## Al₂AuTi (P4/mmm)
DFT-PBEsol results
elastic stiffness coefficient c13: 94.27 GPa
elastic stiffness coefficient c33: 205.4 GPa
elastic stiffness coefficient c44: 81.20 GPa
Voigt-Reuss-Hill Poisson ratio ν_VRH: 0.274
longitudinal sound velocity vl (polycrystalline): 5.402 km s⁻¹
aggregate shear-wave velocity VS: 3.015 km s⁻¹

## Zn₃Be₂S₄Se (I-4m2)
DFT-PBEsol results
elastic stiffness coefficient c13: 64.16 GPa
elastic stiffness coefficient c33: 123.1 GPa
elastic stiffness coefficient c44: 55.51 GPa
Voigt-Reuss-Hill Poisson ratio ν_VRH: 0.280
longitudinal sound velocity vl (polycrystalline): 5.923 km s⁻¹
aggregate shear-wave velocity VS: 3.273 km s⁻¹

## PdV (P4/mmm)
DFT-PBEsol results
elastic stiffness coefficient c13: 155.1 GPa
elastic stiffness coefficient c33: 360.1 GPa
elastic stiffness coefficient c44: 138.4 GPa
Voigt-Reuss-Hill Poisson ratio ν_VRH: 0.291
longitudinal sound velocity vl (polycrystalline): 6.194 km s⁻¹
aggregate shear-wave velocity VS: 3.361 km s⁻¹

## CuAuY₂ (P4/mmm)
DFT-PBEsol results
elastic stiffness coefficient c13: 67.74 GPa
elastic stiffness coefficient c33: 132.0 GPa
elastic stiffness coefficient c44: 40.04 GPa
direction-averaged ωp: 4.898 eV
ωp (basal plane): 4.740 eV
free-carrier plasma energy in the c direction: 5.199 eV

## Cs4PI (R-3m)
DFT-HSE06 results
elastic stiffness coefficient c13: 4.85 GPa
elastic stiffness coefficient c33: 10.52 GPa
elastic stiffness coefficient c44: 3.83 GPa
Voigt-Reuss-Hill Poisson ratio ν_VRH: 0.304
longitudinal sound velocity vl (polycrystalline): 1.905 km s⁻¹
aggregate shear-wave velocity VS: 1.012 km s⁻¹

## CuAg₂Mo (I4/mmm)
DFT-r2SCAN results
elastic stiffness coefficient c13: 141.8 GPa
elastic stiffness coefficient c33: 198.2 GPa
elastic stiffness coefficient c44: 77.53 GPa
Voigt-Reuss-Hill Poisson ratio ν_VRH: 0.366
longitudinal sound velocity vl (polycrystalline): 4.671 km s⁻¹
aggregate shear-wave velocity VS: 2.145 km s⁻¹

## Zn₄CdS₃Se₂ (R3m)
DFT-PBEsol results
elastic stiffness coefficient c13: 42.56 GPa
elastic stiffness coefficient c33: 130.8 GPa
elastic stiffness coefficient c44: 22.52 GPa
Voigt-Reuss-Hill Poisson ratio ν_VRH: 0.323
longitudinal sound velocity vl (polycrystalline): 4.624 km s⁻¹
aggregate shear-wave velocity VS: 2.366 km s⁻¹

## NbCu2 (P6/mmm)
DFT-PBEsol results
elastic stiffness coefficient c13: 99.25 GPa
elastic stiffness coefficient c33: 365.3 GPa
elastic stiffness coefficient c44: 63.74 GPa
direction-averaged ωp: 4.836 eV
ωp (basal plane): 2.686 eV
free-carrier plasma energy in the c direction: 7.466 eV

## PdMn₂Sc₃ (P4/mmm)
DFT-PBEsol results
elastic stiffness coefficient c13: 84.39 GPa
elastic stiffness coefficient c33: 153.5 GPa
elastic stiffness coefficient c44: 53.94 GPa
largest on-site spin moment: 1.990 Bohr magnetons
Voigt-Reuss-Hill Poisson ratio ν_VRH: 0.294
longitudinal sound velocity vl (polycrystalline): 4.880 km s⁻¹

## AuK₅O₂S (P4/mmm)
HSE03+SOC results
elastic stiffness coefficient c13: 15.43 GPa
elastic stiffness coefficient c33: 72.19 GPa
elastic stiffness coefficient c44: 7.94 GPa
Voigt-Reuss-Hill Poisson ratio ν_VRH: 0.299
longitudinal sound velocity vl (polycrystalline): 3.786 km s⁻¹
aggregate shear-wave velocity VS: 2.026 km s⁻¹

## L11 PdPt
DFT-r2SCAN results
elastic stiffness coefficient c13: 176.1 GPa
elastic stiffness coefficient c33: 326.8 GPa
elastic stiffness coefficient c44: 42.83 GPa
Voigt-Reuss-Hill Poisson ratio ν_VRH: 0.384
longitudinal sound velocity vl (polycrystalline): 4.322 km s⁻¹
aggregate shear-wave velocity VS: 1.876 km s⁻¹

## GaCuPdLa (R3m)
DFT-PBEsol results
elastic stiffness coefficient c13: 59.10 GPa
elastic stiffness coefficient c33: 105.8 GPa
elastic stiffness coefficient c44: 20.21 GPa
direction-averaged ωp: 4.910 eV
ωp (basal plane): 5.660 eV
free-carrier plasma energy in the c direction: 2.871 eV

## HfAl2 (P6/mmm)
BLYP results
elastic stiffness coefficient c13: 69.73 GPa
elastic stiffness coefficient c33: 150.3 GPa
elastic stiffness coefficient c44: 59.55 GPa
Voigt-Reuss-Hill Poisson ratio ν_VRH: 0.306
longitudinal sound velocity vl (polycrystalline): 4.775 km s⁻¹
aggregate shear-wave velocity VS: 2.525 km s⁻¹

## Pt₂NbAl (P4/mmm)
DFT (LDA) results
elastic stiffness coefficient c13: 220.4 GPa
elastic stiffness coefficient c33: 307.4 GPa
elastic stiffness coefficient c44: 139.2 GPa
Voigt-Reuss-Hill Poisson ratio ν_VRH: 0.342
longitudinal sound velocity vl (polycrystalline): 4.983 km s⁻¹
aggregate shear-wave velocity VS: 2.444 km s⁻¹

## ZnCd₃Mg₂Se₆ (P-4m2)
DFT-PBEsol results
elastic stiffness coefficient c13: 45.50 GPa
elastic stiffness coefficient c33: 65.02 GPa
elastic stiffness coefficient c44: 23.29 GPa
Voigt-Reuss-Hill Poisson ratio ν_VRH: 0.356
longitudinal sound velocity vl (polycrystalline): 3.917 km s⁻¹
aggregate shear-wave velocity VS: 1.854 km s⁻¹

## HgMg2SSe2 (P3m1)
DFT-PBEsol results
elastic stiffness coefficient c13: 35.89 GPa
elastic stiffness coefficient c33: 78.80 GPa
elastic stiffness coefficient c44: 13.47 GPa
Voigt-Reuss-Hill Poisson ratio ν_VRH: 0.365
longitudinal sound velocity vl (polycrystalline): 3.891 km s⁻¹
aggregate shear-wave velocity VS: 1.793 km s⁻¹

## Li₂CsSb (R-3m)
DFT-PBEsol results
elastic stiffness coefficient c13: 1.15 GPa
elastic stiffness coefficient c33: 29.97 GPa
elastic stiffness coefficient c44: 4.79 GPa
Voigt-Reuss-Hill Poisson ratio ν_VRH: 0.213
longitudinal sound velocity vl (polycrystalline): 3.055 km s⁻¹
aggregate shear-wave velocity VS: 1.844 km s⁻¹

## Ca₅Se₄Te (I4/m)
WC results
elastic stiffness coefficient c13: 17.20 GPa
elastic stiffness coefficient c33: 113.7 GPa
elastic stiffness coefficient c44: 24.14 GPa
Voigt-Reuss-Hill Poisson ratio ν_VRH: 0.234
longitudinal sound velocity vl (polycrystalline): 4.814 km s⁻¹
aggregate shear-wave velocity VS: 2.839 km s⁻¹

## Sc2MnNi2Sn (P-3m1)
DFT-PBEsol results
elastic stiffness coefficient c13: 46.62 GPa
elastic stiffness coefficient c33: 193.6 GPa
elastic stiffness coefficient c44: 45.71 GPa
largest on-site spin moment: 3.061 Bohr magnetons
Voigt-Reuss-Hill Poisson ratio ν_VRH: 0.308
longitudinal sound velocity vl (polycrystalline): 4.450 km s⁻¹

## TiMnTe4 (P-3m1)
rVV10 results
elastic stiffness coefficient c13: 22.31 GPa
elastic stiffness coefficient c33: 38.82 GPa
elastic stiffness coefficient c44: 13.48 GPa
largest on-site spin moment: 3.007 Bohr magnetons
Voigt-Reuss-Hill Poisson ratio ν_VRH: 0.279

## thallium indium disulfide (R3m)
DFT-r2SCAN results
elastic stiffness coefficient c13: 29.91 GPa
elastic stiffness coefficient c33: 91.75 GPa
elastic stiffness coefficient c44: 21.01 GPa
Voigt-Reuss-Hill Poisson ratio ν_VRH: 0.297
longitudinal sound velocity vl (polycrystalline): 3.591 km s⁻¹
aggregate shear-wave velocity VS: 1.931 km s⁻¹

## Al₃GaIn₂N₆ (P3m1)
DFT-PBEsol results
elastic stiffness coefficient c13: 100.7 GPa
elastic stiffness coefficient c33: 333.7 GPa
elastic stiffness coefficient c44: 70.12 GPa
Voigt-Reuss-Hill Poisson ratio ν_VRH: 0.289
hardness (Vickers, empirical estimate): 12.63 GPa
longitudinal sound velocity vl (polycrystalline): 7.324 km s⁻¹

## CdMg5S4Te2 (P3m1)
DFT-PBEsol results
elastic stiffness coefficient c13: 35.61 GPa
elastic stiffness coefficient c33: 70.91 GPa
elastic stiffness coefficient c44: 11.09 GPa
Voigt-Reuss-Hill Poisson ratio ν_VRH: 0.368
longitudinal sound velocity vl (polycrystalline): 4.521 km s⁻¹
aggregate shear-wave velocity VS: 2.067 km s⁻¹

## Cd₄MgTe₅ (I-4m2)
DFT-r2SCAN results
elastic stiffness coefficient c13: 34.35 GPa
elastic stiffness coefficient c33: 50.37 GPa
elastic stiffness coefficient c44: 19.59 GPa
Voigt-Reuss-Hill Poisson ratio ν_VRH: 0.343
longitudinal sound velocity vl (polycrystalline): 3.333 km s⁻¹
aggregate shear-wave velocity VS: 1.628 km s⁻¹